compound  symmetry  case  method  remark  density of states within about 0.4 eV of the Fermi level [states/eV per atom]
HfZr3  Pmm2, #25  neutral Zr self-interstitial, 32-atom simulation cell  r2SCAN  -  1.016
Al5MoRhW  P4/mmm, #123  Zn dopant on an Al site (next to 6 Al, 2 Mo, 2 Rh and 2 W), 1 of 20 replaced  r2SCAN  -  0.604
AlCo6Mg3Si2  Immm, #71  -  WC  -  0.408
Al2LaPd4Zn  R-3m, #166  neutral La antisite on the Al site, 32-atom simulation cell  PBEsol  -  0.461
Ta2WMoSe8  P-6m2  P substituting for Se (site 2 of 4), 1 in 32  r2SCAN  doubtful: the cells may differ in a second way, such as a distortion that only some of them made, so their differences needn't come from the stated change  0.397
Al3Cu2  P-3m1, #164  Ta dopant on an Al site (6-fold site), 1 of 27 replaced  r²SCAN+SOC  -  0.302
AlC2InV4  P-6m2, #187  Ga dopant on an In site, 1 of 4 replaced  r2SCAN  -  0.591
GaNbPt6  P4/mmm, #123  -  r²SCAN+SOC  -  0.398